{"compound": "trigonal YSc₂N₃", "space_group": "#164", "system": "biaxial ε_∥ = -1.5%, (0001) plane", "method": "MACE-MPA-0 (machine-learned potential)", "energy relative to the unstrained structure [meV atom⁻¹]": 7.746, "mean in-plane normal stress in the tension-positive convention [GPa]": -6.664}
{"compound": "rhombohedral MgGeN₂", "space_group": "#166", "system": "biaxial ε_∥ = +1%, (0001) plane", "method": "MACE-MPA-0+D3(BJ) (machine-learned potential)", "energy relative to the unstrained structure [meV atom⁻¹]": 3.143, "mean in-plane normal stress in the tension-positive convention [GPa]": 5.113}
{"compound": "rhombohedral ordered In₀.₅Al₀.₅P₀.₅Sb₀.₅", "space_group": "#160", "system": "biaxial ε_∥ = +2%, (0001) plane", "method": "DFT (PBEsol)", "energy relative to the unstrained structure [meV atom⁻¹]": 8.061, "mean in-plane normal stress in the tension-positive convention [GPa]": 2.313}
{"compound": "trigonal Zn₆S₂Se₃Te", "space_group": "#156", "system": "strained +4.5% in shear between [0001] and [1-100]", "method": "Stillinger-Weber (force field)", "energy relative to the unstrained structure [meV atom⁻¹]": 4.323, "tangential stress [GPa]": 1.342}
{"compound": "TiSnS₄", "system": "ultrathin sheet, uniaxial strain ε_xx = +3%, x ∥ shortest lattice vector", "method": "DFT (PBE)", "energy relative to the unstrained structure [meV atom⁻¹]": 5.992, "in-plane uniaxial stress (+ tensile, − compressive) [N/m]": 1.825}
{"compound": "orthorhombic WCrGe₂Si₂", "space_group": "#38", "system": "biaxial ε_∥ = +3%, (001) plane", "method": "DFT (PBE)", "energy relative to the unstrained structure [meV atom⁻¹]": 28.76, "mean in-plane normal stress in the tension-positive convention [GPa]": 10.62}
{"compound": "trigonal ordered Mg₀.₁₂₅Zn₀.₈₇₅O", "space_group": "#156", "system": "-3% biaxial strain in (0001), no Poisson relaxation", "method": "rigid-ion Morse (force field)", "energy relative to the unstrained structure [meV atom⁻¹]": 24.50, "mean in-plane normal stress in the tension-positive convention [GPa]": -12.04}
{"compound": "rutile (TiO₂)", "system": "[001] axis strained uniaxially by +1.2%", "method": "GFN1-xTB (tight binding)", "energy relative to the unstrained structure [meV atom⁻¹]": 1.013, "axial stress under uniaxial loading (tensile positive) [GPa]": 2.858}
{"compound": "trigonal ordered In₀.₅Ga₀.₅Se₀.₇₅Te₀.₂₅", "space_group": "#156", "system": "biaxial ε_∥ = -4.5%, (0001) plane", "method": "PET-OMat-S+D3(BJ) (machine-learned potential)", "energy relative to the unstrained structure [meV atom⁻¹]": 29.81, "mean in-plane normal stress in the tension-positive convention [GPa]": -3.909}
{"compound": "tetragonal TaW₆", "space_group": "#139", "system": "biaxial ε_∥ = -1.5%, (001) plane", "method": "GFN1-xTB (tight binding)", "energy relative to the unstrained structure [meV atom⁻¹]": 11.24, "mean in-plane normal stress in the tension-positive convention [GPa]": -7.043}
{"compound": "rhombohedral BaPb₃", "space_group": "#166", "system": "biaxial ε_∥ = -0.75%, (0001) plane", "method": "PET-OMAD-S (machine-learned potential)", "energy relative to the unstrained structure [meV atom⁻¹]": 0.616, "mean in-plane normal stress in the tension-positive convention [GPa]": -0.412}
{"compound": "beta-Sn3N4", "space_group": "P63/m", "system": "+1.5% uniaxial strain along [0001], other dimensions held", "method": "SevenNet-l3i5+D3(BJ) (machine-learned potential)", "energy relative to the unstrained structure [meV atom⁻¹]": 2.718, "axial stress under uniaxial loading (tensile positive) [GPa]": 3.346}